formula; system; theory; remark; result
amorphous gallium zinc oxide with an atomic Ga:Zn ratio of 1:5; Zn atom (bonded to 4 O at 1.91 to 2.16 Å), defect-free quenched configuration #3; LAK on r2SCAN geometries; "such values missed their lab check; a learned potential made the glass"; ⁶⁷Zn quadrupolar coupling constant C_Q 21.4 MHz
amorphous indium zinc oxide with an atomic In:Zn ratio of 1:3; "Zn atom (bonded to 4 O; 2.90 Å from the defect) at interstitial H (charge +1; as a hydroxyl; nearest metals Zn at 2.4 Å, Zn at 2.5 Å, In at 2.6 Å, In at 2.9 Å and Zn at 2.9 Å)"; r2SCAN; "such values missed their lab check; a learned potential made the glass; includes a lasting rearrangement of the glass; the sign means little, as η is near 1"; "⁶⁷Zn quadrupolar coupling constant C_Q -17.9 MHz; asymmetry η_Q of the quadrupole coupling tensor 0.99"
amorphous In-Ga-Zn-O (In:Ga:Zn = 2:1:2); "Zn atom (bonded to 5 O; 3.25 Å from the defect) at an O vacancy holding two H (charge 0; as two H on metals; the missing O was bonded to 3 In and 1 Zn; nearest metals In at 2.0 Å, Zn at 2.1 Å, In at 2.2 Å, In at 2.3 Å and Zn at 3.6 Å)"; r2SCAN; "such values missed their lab check; a learned potential made the glass; the sign means little, as η is near 1"; "⁶⁷Zn quadrupolar coupling constant C_Q -16.0 MHz; asymmetry η_Q of the quadrupole coupling tensor 0.95"
amorphous indium zinc oxide with an atomic In:Zn ratio of 1:5; "Zn atom (bonded to 4 O; 2.97 Å from the defect) at interstitial H (charge +1; as a hydroxyl; nearest metals Zn at 2.3 Å, Zn at 2.4 Å, Zn at 2.8 Å, Zn at 2.8 Å and Zn at 2.8 Å)"; LAK on r2SCAN geometries; "such values missed their lab check; a learned potential made the glass"; ⁶⁷Zn quadrupolar coupling constant C_Q 12.5 MHz
amorphous In-Ga-Zn-O (In:Ga:Zn = 2:1:3); "Zn atom (bonded to 4 O; 3.62 Å from the defect) at interstitial H (charge +1; as a hydroxyl; nearest metals Zn at 2.6 Å, Ga at 2.8 Å, In at 2.8 Å, In at 2.8 Å and Ga at 2.9 Å)"; r2SCAN; "such values missed their lab check; a learned potential made the glass; includes a lasting rearrangement of the glass"; "⁶⁷Zn quadrupolar coupling constant C_Q -28.4 MHz; asymmetry η_Q of the quadrupole coupling tensor 0.79"
amorphous gallium zinc oxide with an atomic Ga:Zn ratio of 1:2; "Zn atom (neighbours O at 1.84, 1.87 and 1.92 Å; nearest metal Zn at 2.98 Å; 2.12 Å from the defect) at an O vacancy (charge +2; the missing O was bonded to 4 Zn; nearest metals Zn at 1.9 Å, Zn at 2.1 Å, Zn at 2.4 Å, Zn at 3.0 Å and Zn at 3.3 Å)"; r2SCAN; "such values missed their lab check; a learned potential made the glass"; "⁶⁷Zn quadrupolar coupling constant C_Q 55.4 MHz; asymmetry η_Q of the quadrupole coupling tensor 0.48"
amorphous In-Ga-Zn-O (In:Ga:Zn = 4:2:3); "Zn atom (bonded to 5 O; 3.48 Å from the defect) at an O vacancy (charge 0; the missing O was bonded to 1 In, 1 Ga and 1 Zn; nearest metals Ga at 1.7 Å, Zn at 1.9 Å, In at 2.4 Å, Zn at 3.0 Å and Zn at 3.5 Å)"; HSE06 on r2SCAN geometries; "such values missed their lab check; a learned potential made the glass; the sign means little, as η is near 1"; ⁶⁷Zn quadrupolar coupling constant C_Q -7.3 MHz
amorphous In-Ga-Zn-O (In:Ga:Zn = 2:3:1); "Zn atom (bonded to 3 O; to 4 O without the defect; 3.59 Å from the defect) at interstitial H (charge -1; as a hydroxyl; nearest metals Ga at 2.3 Å, In at 2.7 Å, In at 2.8 Å, In at 3.1 Å and Ga at 3.2 Å)"; HSE06 on r2SCAN geometries; "such values missed their lab check; a learned potential made the glass; it may ionize in a larger cell; metals trap two of the electrons, and in HSE06 such forms are almost never as stable as charge +1"; ⁶⁷Zn quadrupolar coupling constant C_Q 52.4 MHz
amorphous gallium zinc oxide with an atomic Ga:Zn ratio of 2:1; "Zn atom (bonded to 4 O; 3.70 Å from the defect) at an O vacancy (charge +2; the missing O was bonded to 2 Ga and 1 Zn; nearest metals Ga at 2.0 Å, Ga at 2.4 Å, Zn at 2.9 Å, Ga at 3.0 Å and Zn at 3.7 Å)"; r2SCAN; "such values missed their lab check; a learned potential made the glass; includes a lasting rearrangement of the glass"; "⁶⁷Zn quadrupolar coupling constant C_Q 23.5 MHz; asymmetry η_Q of the quadrupole coupling tensor 0.08"
amorphous In-Ga-Zn oxide (In:Ga:Zn = 1:3:2); "Zn atom (bonded to 5 O; to 4 O without the defect; 3.82 Å from the defect) at an O vacancy (charge 0; the missing O was bonded to 3 Ga; nearest metals Ga at 1.6 Å, Ga at 2.5 Å, Zn at 2.6 Å, Ga at 2.6 Å and Ga at 3.3 Å)"; LAK on r2SCAN geometries; "such values missed their lab check; a learned potential made the glass; the sign means little, as η is near 1"; ⁶⁷Zn quadrupolar coupling constant C_Q -16.4 MHz
amorphous gallium zinc oxide with an atomic Ga:Zn ratio of 1:1; "Zn atom (bonded to 4 O; 2.85 Å from the defect) at interstitial H (charge -1; as H on metal; nearest metals Ga at 1.5 Å, Zn at 2.8 Å, Zn at 2.9 Å, Ga at 3.1 Å and Ga at 3.2 Å)"; LAK on r2SCAN geometries; "such values missed their lab check; a learned potential made the glass; usually not the lowest form at this charge"; ⁶⁷Zn quadrupolar coupling constant C_Q -24.3 MHz
amorphous indium zinc oxide with an atomic In:Zn ratio of 1:2; Zn atom (bonded to 4 O at 1.97 to 2.00 Å), defect-free quenched configuration #3; r2SCAN with semicore states; "such values missed their lab check; a learned potential made the glass"; ⁶⁷Zn quadrupolar coupling constant C_Q -16.0 MHz
amorphous In-Zn oxide (In:Zn = 5:1); "Zn atom (bonded to 4 O; 3.61 Å from the defect) at interstitial H (charge -1; as H on metal; nearest metals In at 1.7 Å, In at 1.8 Å, In at 2.7 Å, Zn at 3.4 Å and Zn at 3.6 Å)"; LAK on r2SCAN geometries; "such values missed their lab check; a learned potential made the glass; usually not the lowest form at this charge"; ⁶⁷Zn quadrupolar coupling constant C_Q 30.7 MHz
amorphous InGaZnO4 cooled from the melt at 270 K/ps; "Zn atom (bonded to 4 O; to 5 O without the defect; 1.73 Å from the defect) at an O vacancy with one H 4.0 Å away (charge -1; as H on metal; the missing O was bonded to 2 In and 1 Ga; the metals nearest to the vacant site are Zn at 1.7 Å, In at 2.0 Å, In at 2.5 Å, Zn at 3.0 Å and Ga at 3.5 Å)"; r2SCAN; "such values missed their lab check; a learned potential made the glass; it may ionize in a larger cell; metals trap two of the electrons, and in HSE06 such forms are almost never as stable as charge +1"; "⁶⁷Zn quadrupolar coupling constant C_Q -20.3 MHz; asymmetry η_Q of the quadrupole coupling tensor 0.70"
amorphous In-Ga-Zn oxide (In:Ga:Zn = 5:1:3); "Zn atom (bonded to 4 O; 2.27 Å from the defect) at an O vacancy holding two H (charge +2; as one H on metal and a hydroxyl; the missing O was bonded to 2 In, 1 Ga and 1 Zn; nearest metals In at 2.2 Å, Zn at 2.2 Å, In at 2.3 Å, Ga at 2.3 Å and In at 3.4 Å)"; LAK on r2SCAN geometries; "such values missed their lab check; a learned potential made the glass"; ⁶⁷Zn quadrupolar coupling constant C_Q -22.4 MHz
amorphous In-Ga-Zn oxide (In:Ga:Zn = 3:2:1); "Zn atom (bonded to 5 O; 3.73 Å from the defect) at an O vacancy (charge 0; the missing O was bonded to 2 In, 1 Ga and 1 Zn; nearest metals Ga at 1.5 Å, In at 2.1 Å, In at 2.6 Å, Zn at 2.9 Å and Zn at 3.0 Å)"; HSE06 on r2SCAN geometries; "such values missed their lab check; a learned potential made the glass"; ⁶⁷Zn quadrupolar coupling constant C_Q 10.9 MHz
amorphous gallium zinc oxide with an atomic Ga:Zn ratio of 5:1; "Zn atom (bonded to 4 O; 2.64 Å from the defect) at interstitial H (charge +1; as a hydroxyl; nearest metals Ga at 2.3 Å, Ga at 2.4 Å, Ga at 2.6 Å, Zn at 2.6 Å and Ga at 3.1 Å)"; HSE06 on r2SCAN geometries; "such values missed their lab check; a learned potential made the glass"; ⁶⁷Zn quadrupolar coupling constant C_Q -27.9 MHz
amorphous In-Ga-Zn oxide (In:Ga:Zn = 3:1:1); "Zn atom (bonded to 4 O; 2.56 Å from the defect) at interstitial H (charge +1; as a hydroxyl; nearest metals In at 2.4 Å, Zn at 2.6 Å, In at 2.6 Å, In at 2.9 Å and Ga at 3.0 Å)"; r2SCAN; "such values missed their lab check; a learned potential made the glass"; "⁶⁷Zn quadrupolar coupling constant C_Q -15.4 MHz; asymmetry η_Q of the quadrupole coupling tensor 0.69"
amorphous In-Ga-Zn-O (In:Ga:Zn = 1:3:6); "Zn atom (bonded to 4 O; 3.53 Å from the defect) at an O vacancy (charge 0; the missing O was bonded to 1 Ga and 3 Zn; nearest metals Ga at 1.6 Å, Zn at 1.7 Å, Zn at 1.8 Å, Zn at 2.7 Å and Zn at 3.0 Å)"; r2SCAN; "such values missed their lab check; a learned potential made the glass"; "⁶⁷Zn quadrupolar coupling constant C_Q 15.3 MHz; asymmetry η_Q of the quadrupole coupling tensor 0.56"
amorphous In-Zn oxide (In:Zn = 2:1); Zn atom (bonded to 5 O at 1.97 to 2.14 Å), defect-free, quenched sample 3; r2SCAN with semicore states; "such values missed their lab check; a learned potential made the glass"; ⁶⁷Zn quadrupolar coupling constant C_Q 11.1 MHz
amorphous indium zinc oxide with an atomic In:Zn ratio of 1:1; "Zn atom (bonded to 5 O; to 4 O without the defect; 2.51 Å from the defect) at interstitial H (charge -1; as a hydroxyl; nearest metals Zn at 2.5 Å, Zn at 2.5 Å, In at 2.6 Å, In at 2.9 Å and In at 3.1 Å)"; r2SCAN; "such values missed their lab check; a learned potential made the glass; it may ionize in a larger cell; metals trap two of the electrons, and in HSE06 such forms are almost never as stable as charge +1; includes a lasting rearrangement of the glass"; "⁶⁷Zn quadrupolar coupling constant C_Q -18.8 MHz; asymmetry η_Q of the quadrupole coupling tensor 0.65"
amorphous In-Ga-Zn-O (In:Ga:Zn = 5:1:6); "Zn atom (bonded to 4 O; 3.80 Å from the defect) at interstitial H (charge -1; as a hydroxyl; nearest metals Zn at 2.3 Å, Zn at 2.4 Å, Zn at 2.5 Å, In at 2.9 Å and Zn at 2.9 Å)"; r2SCAN; "such values missed their lab check; a learned potential made the glass; it may ionize in a larger cell; metals trap two of the electrons, and in HSE06 such forms are almost never as stable as charge +1; includes a lasting rearrangement of the glass"; "⁶⁷Zn quadrupolar coupling constant C_Q 15.2 MHz; asymmetry η_Q of the quadrupole coupling tensor 0.39"
amorphous In-Ga-Zn-O (In:Ga:Zn = 1:4:1); Zn atom (bonded to 5 O at 2.02 to 2.16 Å), defect-free quenched configuration #7; LAK on r2SCAN geometries; "such values missed their lab check; a learned potential made the glass"; ⁶⁷Zn quadrupolar coupling constant C_Q 22.5 MHz